{"compound": "Ba3P2", "space_group": "I-42d, tetragonal", "experiment": "Ba3P2 (phase not stated): formation enthalpy -118 kcal/mol (298 K)", "method": "HSE06 hybrid DFT", "energy of formation [eV per atom]": -1.2}
{"compound": "FeGa4", "space_group": "Im-3m, cubic", "method": "r2SCAN meta-GGA", "energy of formation [eV per atom]": -0.1}
{"compound": "GdMnAl4", "space_group": "Cmcm, orthorhombic", "method": "r2SCAN meta-GGA", "energy of formation [eV per atom]": -0.3}
{"compound": "Zn2Co3O8", "space_group": "P4332, cubic", "method": "r2SCAN meta-GGA", "energy of formation [eV per atom]": -1.3}
{"compound": "Ag16Hg8CoSn7Se8S24", "space_group": "Cm, monoclinic", "method": "r²SCAN+rVV10", "energy of formation [eV per atom]": -0.3}
{"compound": "Ba2NbF8", "space_group": "Pnma, orthorhombic", "method": "r2SCAN meta-GGA", "energy of formation [eV per atom]": -3.9}
{"compound": "KBaAsO4", "space_group": "Pnma", "method": "r²SCAN+rVV10", "energy of formation [eV per atom]": -2.4}
{"compound": "NiCu2H", "space_group": "P4/nmm", "method": "r2SCAN meta-GGA", "energy of formation [eV per atom]": 0.0}
{"compound": "La4Ni3FeO12", "space_group": "P-1, triclinic", "method": "r2SCAN meta-GGA", "energy of formation [eV per atom]": -2.6}
{"compound": "Sc6CN2", "space_group": "C2/m, monoclinic", "method": "r2SCAN meta-GGA", "energy of formation [eV per atom]": -1.1}
{"compound": "CdSb4Te7", "space_group": "P-3m1, trigonal", "method": "HSE06+D3", "energy of formation [eV per atom]": -0.2}
{"compound": "CsMg2P3O10", "space_group": "Pbcn, orthorhombic", "method": "r2SCAN meta-GGA", "energy of formation [eV per atom]": -2.7}